When Ca8Sb5Te (space group I-4) is calculated with r2SCAN+rVV10, the per-atom electron population of the occupied Te(5p) states is 5.3 and the centroid of the occupied Te 5p PDOS (EF = 0) is -2.67 eV.

When Rh2CuInB (space group P4/mmm) is calculated with DFT-r2SCAN, the per-atom electron population of the occupied Rh(4d) states is 8.3, the centroid of the occupied Rh 4d PDOS (EF = 0) is -2.96 eV, the per-atom electron population of the occupied Cu(3d) states is 9.7, the centroid of the occupied Cu 3d PDOS (EF = 0) is -3.53 eV, the per-atom electron population of the occupied In(5s) states is 1.1 and the centroid of the occupied In 5s PDOS (EF = 0) is -6.76 eV.

When MnGa2AlS6 (space group C2/c) is calculated with DFT-r2SCAN, the per-atom electron population of the occupied Mn(3d) states is 5.2, the band center ε_3d − E_VBM of occupied Mn states is -3.27 eV, the per-atom electron population of the occupied Ga(4s) states is 0.9, the band center ε_4s − E_VBM of occupied Ga states is -8.23 eV, the per-atom electron population of the occupied Ga(4p) states is 1.7 and the per-atom electron population of the occupied Al(3p) states is 1.7.

When Rb2TlMo3F12 (space group C2/m) is calculated with r2SCAN+U, the per-atom electron population of the occupied Mo(4d) states is 3.8, the band center ε_4d − E_VBM of occupied Mo states is -2.80 eV, the per-atom electron population of the occupied F(2p) states is 5.6 and the band center ε_2p − E_VBM of occupied F states is -4.57 eV.

We ran DFT-r2SCAN on MgPd2Ga2 (space group C2/c) and found that its per-atom electron population of the occupied Pd(4d) states is 9.4, its centroid of the occupied Pd 4d PDOS (EF = 0) is -3.59 eV, its per-atom electron population of the occupied Ga(4s) states is 1.2, its centroid of the occupied Ga 4s PDOS (EF = 0) is -6.74 eV, its per-atom electron population of the occupied Ga(4p) states is 2.3 and its centroid of the occupied Ga 4p PDOS (EF = 0) is -3.56 eV.

When V10Si6C (space group P-31m) is calculated with DFT-r2SCAN, the per-atom electron population of the occupied V(3d) states is 4.1, the centroid of the occupied V 3d PDOS (EF = 0) is -2.29 eV, the per-atom electron population of the occupied Si(3p) states is 3.0, the centroid of the occupied Si 3p PDOS (EF = 0) is -3.99 eV, the per-atom electron population of the occupied C(2p) states is 3.3 and the centroid of the occupied C 2p PDOS (EF = 0) is -4.49 eV.

When Ti5VGa6 (space group Immm) is calculated with DFT-r2SCAN, the per-atom electron population of the occupied Ga(4p) states is 2.4 and the centroid of the occupied Ga 4p PDOS (EF = 0) is -3.38 eV.

When pabstite (BaSnSi3O9) is calculated with DFT-r2SCAN, the per-atom electron population of the occupied Si(3p) states is 0.9, the band center ε_3p − E_VBM of occupied Si states is -4.33 eV, the per-atom electron population of the occupied O(2p) states is 5.2 and the band center ε_2p − E_VBM of occupied O states is -2.56 eV.

We ran DFT-r2SCAN on Y3Ni3Si (space group C2/m) and found that its per-atom electron population of the occupied Y(4d) states is 2.1, its centroid of the occupied Y 4d PDOS (EF = 0) is -2.03 eV, its per-atom electron population of the occupied Ni(3d) states is 8.9, its centroid of the occupied Ni 3d PDOS (EF = 0) is -1.96 eV, its per-atom electron population of the occupied Si(3p) states is 3.2 and its centroid of the occupied Si 3p PDOS (EF = 0) is -3.28 eV.

When Zr5In3 (space group Cmmm) is calculated with DFT-r2SCAN, the per-atom electron population of the occupied Zr(4d) states is 3.1, the centroid of the occupied Zr 4d PDOS (EF = 0) is -1.46 eV, the per-atom electron population of the occupied In(5s) states is 1.1, the centroid of the occupied In 5s PDOS (EF = 0) is -6.14 eV, the per-atom electron population of the occupied In(5p) states is 2.3 and the centroid of the occupied In 5p PDOS (EF = 0) is -2.55 eV.

We ran DFT-r2SCAN on Cu5Au6As (space group Immm) and found that its per-atom electron population of the occupied As(4p) states is 3.8 and its centroid of the occupied As 4p PDOS (EF = 0) is -4.14 eV.

When SrAu4ZnIn (space group I-4m2) is calculated with DFT-r2SCAN, the per-atom electron population of the occupied Au(5d) states is 9.8, the centroid of the occupied Au 5d PDOS (EF = 0) is -4.71 eV, the per-atom electron population of the occupied Zn(3d) states is 10, the centroid of the occupied Zn 3d PDOS (EF = 0) is -7.71 eV, the per-atom electron population of the occupied In(5s) states is 1.4 and the centroid of the occupied In 5s PDOS (EF = 0) is -6.30 eV.

We ran DFT-r2SCAN on ordered YIn0.75Al0.25 (space group P4/mmm) and found that its per-atom electron population of the occupied Al(3p) states is 2.2 and its centroid of the occupied Al 3p PDOS (EF = 0) is -2.30 eV.

When Cu(BF4)F (space group C2/c) is calculated with r2SCAN+U, the per-atom electron population of the occupied Cu(3d) states is 9.1, the band center ε_3d − E_VBM of occupied Cu states is -2.26 eV, the per-atom electron population of the occupied B(2p) states is 0.8, the band center ε_2p − E_VBM of occupied B states is -5.48 eV, the per-atom electron population of the occupied F(2p) states is 5.6 and the band center ε_2p − E_VBM of occupied F states is -3.00 eV.

We ran r2SCAN+rVV10 on La4BiTe2S (space group P2/m) and found that its per-atom electron population of the occupied La(5d) states is 2.1, its per-atom electron population of the occupied La(4f) states is 0.2, its centroid of the occupied La 4f PDOS (EF = 0) is -2.04 eV, its per-atom electron population of the occupied Bi(6s) states is 1.5, its centroid of the occupied Bi 6s PDOS (EF = 0) is -10.93 eV and its per-atom electron population of the occupied Bi(6p) states is 3.6.

We ran DFT-r2SCAN on Sr2Rh4InSn3 (space group P-4m2) and found that its per-atom electron population of the occupied Rh(4d) states is 8.6, its centroid of the occupied Rh 4d PDOS (EF = 0) is -2.32 eV, its per-atom electron population of the occupied In(5s) states is 1.2, its centroid of the occupied In 5s PDOS (EF = 0) is -5.85 eV, its per-atom electron population of the occupied In(5p) states is 2.1 and its centroid of the occupied In 5p PDOS (EF = 0) is -3.11 eV.